At the DFT-PBEsol level, the (0001) surface of β-Ge3N4 (P63/m) (6.2 Å film) shows an ionization energy of 6.26 eV.

According to PBE+D3(BJ), the (010) surface plane of ordered Ga$_{0.5}$Al$_{0.5}$BN$_{2}$ (Cm) (5.7 Å thin film) has an ionization energy of 5.42 eV.

At the DFT-PBEsol level, an isolated sheet of Si$_{3}$C$_{5}$ shows an ionization energy of 4.95 eV.

According to DFT-PBE, a neutral Hf antisite on the Ti site in a sheet of ordered Hf$_{0.5}$Ti$_{0.5}$S$_{2}$ (36-atom supercell) has an ionization energy of 6.13 eV.

According to DFT-PBEsol, the (11$\bar{2}$0) surface plane of CSi$_{3}$ (P3m1) (6.8 Å thin film) has an ionization energy of 4.73 eV.

According to DFT-PBE, the (100) surface plane of o-HfO$_{2}$ (Pca2$_{1}$) (10.4 Å thin film) has an ionization energy of 6.94 eV.

According to DFT-PBE, the (11$\bar{2}$0) surface plane of MgSnCTe (R3m) (3.9 Å thin film) has an ionization energy of 4.88 eV.

At the DFT-PBEsol level, a sheet of MoTe2 shows an ionization energy of 4.95 eV.

At the DFT (LDA) level, the (110) surface of In3PAs2 (C2221) (17.1 Å film) shows an ionization energy of 4.96 eV.

At the MS2 level, the (110) surface plane of 3C-SiC (F$\bar{4}$3m) (9.3 Å slab, dangling bonds saturated with H) shows an ionization energy of 5.33 eV.

According to rev-vdW-DF2, an isolated sheet of CrSiTe$_{3}$ (R$\bar{3}$) (1 layer thick) has an ionization energy of 5.13 eV.

According to optB88-vdW, an isolated sheet of MoPBr (P6$_{3}$mc) (1 layer thick) (remark: doubtful) has an ionization energy of 6.22 eV.

According to DFT-PBE, the (100) surface of BiSi2NbO8 (I-4m2) (6.8 Å film) has an ionization energy of 6.82 eV.

At the DFT-PBE level, the (11$\bar{2}$0) surface plane of Al$_{2}$CO (P$\bar{6}$m2) (5.2 Å thin film) shows an ionization energy of 4.83 eV.

According to PBE+D3(BJ), an isolated sheet of CdI2-type HfS$_{2}$ (2-layer) has an ionization energy of 6.31 eV.

At the HSE06@PBE level, an isolated sheet of 10H-PbI$_{2}$ (P3m1) (1 layer thick) shows an ionization energy of 6.81 eV.

According to DFT-PBE, the (11-20) surface of GaBNP (R3m) (9.6 Å film) has an ionization energy of 5.08 eV.

At the DFT (LDA) level, the (111) surface of diamond cubic Si (Fd-3m) (18.8 Å film, hydrogen-capped) shows an ionization energy of 4.64 eV.

According to DFT-PBE, an isolated sheet of W$_{2}$MoS$_{4}$Se$_{2}$ (remark: doubtful) has an ionization energy of 5.93 eV.

According to DFT-PBEsol, the (10$\bar{1}$1) surface plane of rhombohedral Al$_{4}$C$_{3}$ (14.4 Å thin film) has an ionization energy of 4.23 eV.

According to r2SCAN+D3(BJ)-ATM, an isolated sheet of HAlSO has an ionization energy of 5.90 eV.

According to DFT-PBE, the (11$\bar{2}$0) surface plane of NaAgClBr (R3m) (8.3 Å thin film) has an ionization energy of 5.72 eV.

At the rSCAN level, the (100) surface of monoclinic GaAlO3 (C2/m) (5.8 Å film) shows an ionization energy of 7.27 eV.

According to DFT-PBEsol, the (100) surface of Zn5S4Te (I-4m2) (3.9 Å film) has an ionization energy of 4.98 eV.